r2SCAN predicts that Bi substituting for Te in a sheet of MoSTe (1 in 12) (remark: doubtful: it includes the strain energy of another functional's geometry) has a substitution energy of 1.38 eV.
PW91 predicts that wurtzite tin carbide (remark: doubtful: it includes the strain energy of another functional's geometry) has a formation energy of 0.84 eV per atom.
HSE06@PBE predicts that ordered WS1.5Se0.5 (P3m1) has a theoretical widest gap near the Fermi level of 1.318 eV and a theoretical gap between filled and empty levels of 1.318 eV.
revPBE gives the (0001) hcp copper surface (4.1 Å thick) a work function of 4.60 eV. When Cu (Fm-3m) is measured, the work function is 4.59 eV.
RPBE predicts that a neutral vacancy on the sulfur sublattice in a sheet of molybdenum(IV) sulfide (MoS2) (-2.4% in-plane biaxial strain, 36-atom supercell) has an electron affinity of 4.46 eV.
PBEsol gives a (100) slab of calcium diazenide (CaN2) (I4/mmm) (7.1 Å thick) a mean distance to the nearest neighbour of 1.613 Å, a distance between the film's outermost nuclei of 5.491 Å and a shortest distance between two atoms of 1.204 Å.
SevenNet-0 (machine-learned potential) gives MgZn3S4 (Pmn21) a formation energy of -0.95 eV per atom.
LDA predicts that a nanosheet of γ-indium monoselenide (R3m) (1L) has a theoretical smallest direct gap of 1.542 eV. Experiment gives bulk InSe (rhombohedral, R3m) a smallest direct gap of 1.35 eV.
PET-OMAD-S (machine-learned potential) gives a nanosheet of ZrMoSe2Te2 (Pm) (1L) (remark: doubtful: it includes the strain energy of another functional's geometry) a formation energy of -0.65 eV per atom.
PBEsol predicts that the (001) face-centered cubic ruthenium metal surface (3.8 Å thick) has a mean distance to the nearest neighbour of 2.496 Å, a distance between the film's outermost nuclei of 1.638 Å and a shortest distance between two atoms of 2.496 Å.
HSE06@PBE gives a (110) slab of gallium antimonide (GaSb) (thickness ≈ 9 Å) an electron affinity of 3.85 eV.
PBEsol predicts that the (010) orthorhombic zinc germanium nitride surface (9.7 Å thick) (remark: doubtful: it includes the strain energy of another functional's geometry) has a surface energy of 1.77 J/m².
PBEsol predicts that iodine incorporated on the selenium sublattice (next to 3 W) in TaWSe4 (P-6m2) (1 out of 16) (remark: doubtful: it includes the strain energy of another functional's geometry) has a substitution energy of 1.07 eV.
PBEsol gives the (100) Mg4PdZn surface (C2/m) (10.0 Å thick) a work function of 2.68 eV.
r2SCAN predicts that alpha-cristobalite germanium oxide has a theoretical widest gap near the Fermi level of 3.654 eV and a theoretical gap between filled and empty levels of 3.654 eV. In experiments on GeO2 (rutile, P42/mnm), the band gap is 4.68 eV.
PBE gives ordered PbS0.8Te0.2 (R-3m) a volume of 28.6 Å³ per atom.
PBEsol predicts that Mn substituting for Si (next to 4 C) in Ge2SiC (P3m1) (1 in 8) has a density of states within about 0.4 eV of the Fermi level of 0.170 states/eV per atom, a spin polarisation near the Fermi level of 15.50 %, a net spin moment of the cell of 4.465 μB and a largest spin moment on one atom of 3.286 μB.
HSE06 predicts that ordered Mg0.25Zn0.75S0.5Se0.5 (P3m1) has a theoretical smallest direct gap of 2.549 eV.
r2SCAN predicts that AuCu (P-6m2) has a formation energy of 0.04 eV per atom. When AuCu (phase not stated) is measured, the formation enthalpy is -4.46 kcal/mol (298.15 K).
CHGNet 0.3.0 (machine-learned potential) predicts that the (11-20) ordered Zr0.5Ti0.5N surface (R-3m) (7.7 Å thick) has a surface energy of 1.25 J/m².
r2SCAN predicts that orthorhombic gadolinium scandate has a magnetic moment of 1.40 μB per atom.
MACE-MPA-0 (machine-learned potential) predicts that Cd2Mg3ZnO6 (Cm) has a formation energy of -2.01 eV per atom.
PET-OMat-S (machine-learned potential) predicts that Al3InGa2Te4S4 (Pm) (remark: doubtful: the cell and its end members may not have kept one structure) has an energy of mixing from In2GaTe2S2 and Al2GaTe2S2 in the Pm structure of -0.520 meV/atom.
PBE predicts that a neutral vacancy on the arsenic sublattice in ThCr2Si2-type BaPd2As2 (25-atom simulation cell) (remark: doubtful: the average over energy may be far from the value at the Fermi level itself, and can even change the other way) has a density of states within about 0.4 eV of the Fermi level of 0.481 states/eV per atom.